Calculated properties

monoclinic ordered In$_{0.5}$Al$_{0.5}$P$_{0.75}$As$_{0.25}$ (Pm), Se-for-As substitution (SeAs), 1 of 4 replaced / r2SCAN (remark: doubtful) / energy of substitution: 0.3 eV
monoclinic NbAsP (C2/m), Cl-for-P substitution (ClP), 1 of 12 replaced / MACE-MPA-0 (machine-learned potential) / energy of substitution: 0.7 eV
Li3PSe4 (I-42m), Pb substituting for Li (site 2 of 2), 1 in 12 / PBE+D3(BJ) / energy of substitution: 2.9 eV
Al4HfZrC5 (R3m), P substituting for C (site 4 of 5), 1 in 15 / SevenNet-l3i5 (machine-learned potential) / energy of substitution: 0.0 eV
trigonal ordered GaTe$_{0.25}$Se$_{0.5}$S$_{0.25}$ (P3m1), P-for-Se substitution (PSe) (site 1 of 2), 1 of 8 replaced / MACE-MPA-0+D3(BJ) (machine-learned potential) / energy of substitution: 1.1 eV
B20 ReSi, Mn-for-Re substitution (MnRe), 1 of 16 replaced / PET-OMat-S (machine-learned potential) / energy of substitution: -0.4 eV
orthorhombic Ti-W-Al compound Ti$_3$WAl$_8$ (Amm2), Mn-for-Ti substitution (MnTi) (site 2 of 3), 1 of 9 replaced / PET-OMat-S (machine-learned potential) / energy of substitution: 1.1 eV
trigonal CdZn$_2$O$_3$ (cadmium zinc oxide) (P3m1), In-for-Zn substitution (InZn) (site 1 of 2), 1 of 8 replaced / MACE-MPA-0 (machine-learned potential) / energy of substitution: 0.0 eV
MgZnSn2O6 (R3), In substituting for Sn (site 2 of 2), 1 in 8 / PBEsol (remark: doubtful: it includes the strain energy of another functional's geometry) / energy of substitution: 2.0 eV
monoclinic SnGe$_2$O$_6$ (C2), Ag-for-Sn substitution (AgSn), 1 of 4 replaced / PET-OMat-S (machine-learned potential) / energy of substitution: 7.1 eV
Nowotny–Juza ZnLiN, Mg-for-Li substitution (MgLi), 1 of 16 replaced / PBE / energy of substitution: 1.2 eV
AlB2-type HfB$_2$, N-for-B substitution (NB), +1.6% (0001) epitaxial strain, dopant fraction 1/16 / MACE-MPA-0 (machine-learned potential) / energy of substitution: 2.3 eV
zinc-blende BSb, Ga-for-B substitution (GaB), 1 of 27 replaced / PET-OMat-S+D3(BJ) (machine-learned potential) / energy of substitution: 0.4 eV
α-Ga$_4$GeO$_8$, Al-for-Ga substitution (AlGa) (6-fold site), 1 of 8 replaced / PBEsol / energy of substitution: -2.9 eV
tetragonal ordered Zn$_{0.5}$Cd$_{0.5}$O (P-4m2), Al-for-Cd substitution (AlCd), 1 of 8 replaced / PET-OMat-S (machine-learned potential) / energy of substitution: -4.2 eV
TaNbN2 (Pmm2), P substituting for N (next to 2 Nb and 4 Ta), 1 in 16 / PET-OMAD-S (machine-learned potential) / energy of substitution: 2.8 eV